1. VMoMnGe in F-43m: PBEsol+DMFT (remark: not the ground state) highest long-lived on-site d-electron moment in the paramagnetic (PM) phase 1.539 μB, largest equal-time local magnetic moment of any d shell 2.485 μB, ratio of the quasiparticle effective mass to the band mass 2.350
2. ordered Hg0.5Mg0.5Se0.5Te0.5 in Pmn21, orthorhombic: HSE06 E_form -0.78 eV/atom